Simulation summary

## Ti2AlN on AlGaN2(0001)
r2SCAN results
interfacial energy σ: -1.97 J/m²

## Cr₃Ga contact to 6H-SiC(0001)
r2SCAN results
interfacial energy σ: 2.35 J/m²

## Nb₂AlC contact to ZnO(0001)
r2SCAN results
interfacial energy σ: -2.31 J/m²

## ScSi contact to Si(100), with Sb segregated at the interface
r2SCAN results
interfacial energy σ: 1.09 J/m²

## TaIr contact to Ge(110)
r2SCAN results
interfacial energy σ: 1.24 J/m²

## Cr contact to Si(111)
r2SCAN results
interfacial energy σ: 0.82 J/m²

## Nb₃Sb contact to SiGe(100)
r2SCAN results
interfacial energy σ: 0.86 J/m²

## NbGe₂ contact to CdSe(101̄0)
r2SCAN results
interfacial energy σ: 1.15 J/m²

## Pd₂B contact to InGaAs₂(110)
r2SCAN results
interfacial energy σ: 0.58 J/m²

## PtAl₂ contact to ZnO(0001̄)
r2SCAN results
interfacial energy σ: -2.39 J/m²

## LaSi contact to Si(110), with Ga segregated at the interface
r2SCAN results
interfacial energy σ: 0.44 J/m²

## Ni₃Ge contact to ZnO(0001)
r2SCAN results
interfacial energy σ: 1.26 J/m²